At the DFT (PBEsol) level, Ag₃LiC₂O₆ (space group P1) shows an average distance from Li to its 3 nearest neighbors of 2.028 Å.